Calculated properties

HSE06+D3(BJ) gives monoclinic RuCl2Br (Cc) a mean density of states in a window of roughly ±0.4 eV centred on E_F of 0.390 states/eV per atom.

PET-OMat-S (machine-learned potential) gives an orthorhombic MnNiGe(010) slab (7.3 Å film) a γ_surf of 1.7 J m-2.

mBEEF predicts that the (010) surface plane of monoclinic Al2O3 (aluminium oxide) (P21/c) (18.0 Å film) (remark: doubtful: it includes the strain energy of another functional's geometry) has a γ_surf of 1.2 J m-2. In experiments on Al2O3 (phase not stated), the mean surface energy is 0.905 J/m² (face).

PBEsol+DMFT predicts that a monoclinic Ti3V2N4(001) slab (C2/m) (6.2 Å film) has a largest screened d-shell local moment in the paramagnetic phase of 0.710 μB, a maximum short-time (τ = 0) d-shell moment of 1.949 μB and a quasiparticle mass enhancement of 1.712.